First-principles data

Ba₂ErPO₆ (Fm3̄m), +1.6% [110] uniaxial strain | OFR2 | net spin moment 0.3 μ_B/atom
chalcopyrite copper aluminum telluride, (100) biaxial strain, ε∥ = +3%, ε⊥ = 0 | r2SCAN0 | calculated VBM–CBM gap 2.9 eV; vs measured: unstrained CuAlTe2 (chalcopyrite, I-42d): band gap = 2.06 eV (300 K)
TiNi₂ (Cmcm), +1% [010] uniaxial strain | DFT-PBEsol | E(ε) − E(0) 0.572 meV per atom | uniaxial stress (+ tensile, − compressive) 1.719 GPa
Na₂CdSnS₄ (I4̄), applied [110]–[001] shear of +3.38% | PET-MAD-S 1.6 (machine-learned potential) | E(ε) − E(0) 1.616 meV per atom | shear stress component 0.544 GPa
Ti₃TaGa₂N₂ (P3m1) | DFT-HSE06 | E_form -1.2 eV per atom
MnCdSe₂ (R3̄m), constrained to the MnHgSe₂ lattice | DFT-r2SCAN | net spin moment 0.8 μ_B/atom
LiPS (P2₁/m) | r2SCAN+rVV10 | mean first-shell distance at the P site 2.105 Å
V₄WRu (Cmmm), -3% isotropic strain within the (001) plane | DFT (LDA) | electronic density of states near the Fermi level (within about 0.2 eV) 0.514 states/eV per atom
KLiMgS₂ (I4̄m2) | TASK | calculated VBM–CBM gap 5.2 eV
YRhIn2 (Cmcm), -0.8% biaxial strain in the (100) plane | DFT-PBEsol (remark: without LO-TO splitting) | maximum zone-center phonon frequency (no LO-TO splitting) 185 cm^-1
TaSb4 (C2/c) | PBEsol+SOC | calculated VBM–CBM gap 0.0 eV
B₃N₂As (C222) | PET-MAD-S 1.6 (machine-learned potential) | E_form -0.2 eV per atom
Li3AgI4 (I-42m) | DFT-r2SCAN | hole eff. mass (directional harmonic avg.) 0.916 m0
Hf₂Ta₂CN₃ (Pmmm) | PET-MAD-S 1.6 (machine-learned potential) (remark: without LO-TO splitting) | maximum zone-center phonon frequency (no LO-TO splitting) 654 cm^-1
Li₂LaInO₄ (I4̄2m) | r2SCAN+D3(BJ)-ATM | static relative permittivity 15
Hf₂Pt₂TlSb (I4̄2d) | PET-OMAD-S (machine-learned potential) | E_form -0.8 eV per atom